Calculated properties

| formula | space group | system | functional | remark | result |
|---|---|---|---|---|---|
| amorphous indium gallium oxide with an atomic In:Ga ratio of 1:5 | - | Ga atom (bonded to 4 O; 3.42 Å from the defect) at an O vacancy holding one H (charge +1; as H on metal; the missing O was bonded to 3 Ga; nearest metals Ga at 1.9 Å, Ga at 2.2 Å, Ga at 2.5 Å, Ga at 3.4 Å and Ga at 3.4 Å) | DFT (r2SCAN) | not checked against measurements; a learned potential made the glass; includes a lasting rearrangement of the glass; without the cell's charged background, about 0.2 eV higher per unit of positive charge; with the core hole its sign may differ | initial-state contribution to the Ga 1s binding energy shift from the average over Ga atoms in the defect-free film 0.05 eV; initial-state contribution to the Ga 1s binding energy shift, referenced to the same atom with no defect present 0.17 eV |
| ligand redistribution InCl₃(g) + Ga(CH₃)₃(g) → In(CH₃)Cl₂(g) + Ga(CH₃)₂Cl(g) | - | - | PW6B95-D3(BJ)//ωB97X-D3(BJ) | not checked against measurements | enthalpy change of the reaction at 298 K -51.5 kJ/mol |
| tetragonal perovskite barium metatitanate | - | Rh substituting for Ti (Rh_{Ti}) | hybrid DFT (HSE06) | the perfect host is probably unstable at 0 K; less sure for a partly filled d or f shell; the host's gap is unsure | transition level ε(2+/+) measured from the VBM 0.47 eV |
| freestanding ZrO₂ membrane with (001) faces and 6 cation layers, derived from the polar oIII polymorph (Pca2_1) | - | polar axis: c, cell area: 27 Å², HCl uptake: 1 per face per cell, face labels: as-cut polarization | PBEsol on r²SCAN+rVV10 geometries | not checked against measurements; the film left that phase as it relaxed, and what it became depends on the search; sensitive to the arrangement of H | vacuum level of the positively polarized surface relative to the negatively polarized surface 0.81 eV |
| platinum monosilicide (PtSi) | No. 62 | MnP-type cell with c > a > b, [010] shear loading on (101), otherwise stress-free | DFT (r2SCAN) | in r2SCAN the structure is unstable, or nearly so, even before it's strained | separation of the platinum–silicon neighbours most extended by the load when sheared to 0% strain 2.665 Å; separation of the platinum–silicon neighbours most extended by the load when sheared to 1.4% strain 2.695 Å; separation of the platinum–silicon neighbours most extended by the load when sheared to 3.5% strain 2.748 Å; separation of the platinum–silicon neighbours most extended by the load when sheared to 7% strain 2.861 Å; separation of the platinum–silicon neighbours most extended by the load when sheared to 10.5% strain 2.999 Å; separation of the platinum–silicon neighbours most extended by the load when sheared to 12.2% strain 3.071 Å |
| Si vacancy with added 2 H near the interface of pseudomorphic Si0.75Ge0.25 on Si(001) | - | 3.4 Å deep in Si₀.₇₅Ge₀.₂₅, measured from interface 1 | hybrid DFT (HSE06) | one site in one model; a nearby site is lower; a lower state of another sort isn't counted; not checked against measurements | total binding energy with respect to 2 isolated H atoms (positive = stable), with the charge state held at 0 6.00 eV; total binding energy with respect to 2 isolated H atoms (positive = stable), with the charge state held at -1 5.89 eV; binding energy of 2 H atoms with respect to free atoms, positive for bound, Fermi level at the Si₀.₇₅Ge₀.₂₅ valence-band edge 6.00 eV |
| hydroxylated monoclinic HfO2(-111), with 2.3 terminal OH and 2.3 bridging OH per nm² | - | reaction O-H* + SiMe3(NHSiMe3) → O-SiMe3* + SiMe3(NH2) (first ligand exchange), 1.31 nm² cell | RPBE//r²SCAN+rVV10 | r2SCAN+rVV10 missed its lab check on barriers; a higher saddle may lie on the way; a more strongly bound state lies off this path; other bonds change too; the barrier may be largely the molecule's release from another site | activation energy from the adsorbed state 0.69 eV |
| rutile TiO2 | P42/mnm | vanadium (V, which isn't a vacancy) on Ti's site, net spin 0 μB at charge +1 and 1 μB at charge 0 | hybrid DFT (HSE06) | depends on the cell's size; such energies were too low in their lab check | classical (Franck-Condon) emission energy for radiative electron capture at charge +1 0.37 eV; optical ionization energy (vertical) for electron detrapping from charge 0 2.92 eV |
| zirconium(IV) carbide (ZrC) | No. 225 | interstitial F atom (Fᵢ), F kicks out one C and occupies its site, F₂ partial pressure of 1 bar, neglecting compound formation | RPBE on rescaled r²SCAN geometries | not checked against measurements; beyond the dilute limit, so only a formal value | common logarithm of the equilibrium F-to-host atom ratio in solid solution at 100 °C 1.8; common logarithm of the equilibrium F-to-host atom ratio in solid solution at 400 °C -0.4; common logarithm of the equilibrium F-to-host atom ratio in solid solution at 800 °C -1.3 |
| O elimination from adsorbed MoO₂(acac)2, giving MoO(acac)2* and O*, on Mo(321) at an Al precoverage of 5.4 nm⁻² | - | 1.67 nm² cell, acac: acetylacetonate | r²SCAN+rVV10//rev-vdW-DF2 | the same calculation in rev-vdW-DF2 missed its lab check on clean surfaces' barriers | reaction barrier measured from the adsorbed reactant 1.31 eV; transition-state energy referenced to the vapour-phase reactant -5.50 eV |
| amorphous In-Zn oxide (In:Zn = 1:2) | - | Zn atom (bonded to 4 O; 2.69 Å from the defect) at interstitial H (charge +1; as a hydroxyl; nearest metals Zn at 2.4 Å, Zn at 2.5 Å, Zn at 2.6 Å, Zn at 2.7 Å and In at 2.7 Å) | DFT (r2SCAN) | such values missed their lab check; a learned potential made the glass | C_Q(⁶⁷Zn) 20.6 MHz; EFG asymmetry parameter η 0.32 |
| β-Si₃N₄(0001) surface with 6.0 NH₂/nm² and 6.0 NH/nm² | - | reaction N-H* + SiHMe(OEt)2 → N-SiHMe(OEt)* + EtOH (first ligand exchange), calculated in a cell of 1.50 square nanometers | r²SCAN+rVV10 | - | E_HOMO − E_vac of the slab before the reaction step -4.24 eV; lowest unoccupied eigenvalue of the slab prior to the step (E_vac = 0) -0.54 eV; outward dipole change Δμ per cell (TS − initial surface) -0.30 e Å |
| ScAl | Pm-3m | free-standing 0.77 nm diameter [111] nanowire, 14 atoms per repeat, as Al7Sc7 | RPBE on rescaled r²SCAN geometries | partly reconstructed from the ideal cut | max. site magnetic moment 0.40 Bohr magnetons; minimum local magnetic moment (negative if antiparallel to the largest) -0.35 Bohr magnetons; sum of local magnetic moments per 14-atom cell 0.16 Bohr magnetons |
| reaction Co(Me-amd)2* → Co(Me-amd)* + Me-amd* on Co/Si-terminated CoSi(100) precovered with 6.4 Cl per nm² | - | 1.56 nm² cell, Me-amd: N,N'-dimethylacetamidinate | rev-vdW-DF2 | this method missed its lab check on clean surfaces' barriers; the barrier may be far too high, as the path may not begin at the reactant's lowest pose; no saddle, and the path may rise further; DFT didn't follow the whole path | energy barrier of the proposed pathway from the adsorbed reactant 0.59 eV; apparent activation energy along the proposed path, relative to the reactant in the gas phase -2.25 eV |
| substitutional boron on an molybdenum site in a-MoN | - | unweighted average over sites | RPBE on r²SCAN geometries | not checked against measurements; a learned potential made the glass; other atoms move most in some hops; only 1 site gave a value; sites were chosen for an easy hop of the host's atom | ΔEa vs Mo self-diffusion, vacancy hop (barrier difference − binding) -0.06 eV |
| amorphous Ta₂O₅ with a surface OH density of 4.7 nm⁻² | - | etch step *Ta + *OH + HF(g) + H2O(g) → *Ta-F + H2O(g) + H2O(g) (HF turning OH into H2O, with H2O as the proton's relay), at a site with one Ta that starts bonded to O at 1.88, O at 1.89, O at 1.90, O at 1.91 and O at 2.05 Å, 1.27 nm² cell | RPBE//r²SCAN+rVV10 | not checked against measurements; one patch of a glass that a learned potential made; the surface is metastable, as it has a lower form | simultaneous adsorption energy of both reactant molecules (below zero when bound) -0.85 eV; ΔE_rxn with reactants and products at infinite separation -0.50 eV; ΔE_rxn (separated reactants → separated products, best site found) -0.61 eV; reaction energy before product desorption (relative to isolated reactants) -1.20 eV |
| gas-phase ligand transfer Co(acac)2 + BCl₃ -> Co(acac)Cl + BCl₂OC(CH₃)(CHC(CH₃)(O)) | - | acac: acetylacetonate | ωB97X-D3(BJ) | - | S(products) − S(reactants) at 298 K and 1 bar 12.8 J/(mol K); reaction zero-point energy change ΔE_ZPE 4.7 kJ/mol |
| HCOOH* → CHOH* + O* on Rh(111) already carrying 3.0 × 10¹⁴ PF₃/cm² | - | 1.01 nm² of surface per periodic cell | r²SCAN+rVV10//rev-vdW-DF2 | the same calculation in rev-vdW-DF2 missed its lab check on clean surfaces' barriers; an adsorbed state may be short-lived; the barrier may be too high, as the path starts above the reactants' lowest state; the slab's lower magnetic state isn't used | transition-state energy relative to the separately adsorbed products 0.85 eV |
| antiferrodistortive strontium titanium trioxide | - | Tc substituting for Ti (Tc_{Ti}), charge +1, spin 1, about C1 symmetry, nucleus: Tc with 6 O at 1.89 to 2.01 Å, part of the defect and with the most spin | PBEsol on HSE06 geometries | some of the distortion may be the host's own | spin density integrated over the atom's Voronoi cell 1.196 electrons |
| H_i near the a-Al₂O₃/bixbyite In₂O₃(001) interface | - | d = 4.9 Å from interface 2 into a-Al₂O₃, bonding: 1 O (q = +1), 2 Al (q = -1) | hybrid DFT (HSE06) | one site in one model; one charge is only metastable; its depth differs with its charge; this method missed its lab check; includes rebonding | ΔQ = (Σ mi ΔR_i²)^½ between charge states +1 and -1 12.8 amu^½ Å |
| HF(aq) cleavage of the Si-O linkage in SiF₃-OAl(OH)₃⁻, a cluster representing Al silicate | - | explicit solvation by 3 further H2O, 1 mol dm⁻³ etchant, by an associative mechanism | r²SCAN-D4/SMD//B3LYP-D4 | this method missed its lab check; the change with temperature is unreliable; the metal has fewer neighbors than in many solids, so may react far more easily than its film; the metal may hold too few waters; forms with a further bridge, which can be much lower, were left out | log₁₀(k_TST/s⁻¹) per bond (80 °C, [etchant] = 1 M) 8.2 |
| amorphous multicomponent oxide with In, Ga and Zn cations in a mole ratio of 2:1:3 | - | In atom (bonded to 6 O; 3.45 Å from the defect) at an O vacancy holding one H (charge +1; as H on metal; the missing O was bonded to 3 In and 1 Zn; nearest metals In at 2.0 Å, Zn at 2.3 Å, In at 2.4 Å, In at 2.5 Å and Zn at 2.8 Å) | LAK on r²SCAN geometries | such values missed their lab check, which had only other elements; a learned potential made the glass | ¹¹⁵In quadrupole coupling C_Q (eQV_zz/h) -225 MHz |
| HfSiO4 | I41/amd | Si on Hf's site next to interstitial H, in its lowest form at each charge | DD-r²SCAN | the supercell may bias an open shell's anisotropy; not checked against measurements | lowest principal value of the force dipole tensor at defect charge q = +2, Fermi level at the top of the valence band (positive when it dilates the crystal) -17.5 eV; middle principal elastic dipole moment at charge +2, Fermi level at VBM (sign convention: positive expands the crystal) -7.4 eV; largest elastic dipole eigenvalue at charge +2, Fermi energy at the valence-band maximum (positive if the lattice expands) 12.5 eV |
| (110) facet of ZnF₂ | - | ligand transfer F* + B(CH3)3 → CH3* + BF(CH3)2, which hands CH3 to a top Zn atom (originally bonded to 5 F), simulation cell with a 1.65 nm² cross-section parallel to the surface | RPBE//r²SCAN+rVV10 | r2SCAN+rVV10 missed its lab check on barriers | activation energy from the adsorbed state 0.89 eV; transition-state energy relative to the separated reactants 1.33 eV; reverse activation barrier relative to the adsorbed products 0.65 eV; largest cumulative energy rise from any state to a later one on the reaction and desorption pathway 1.33 eV |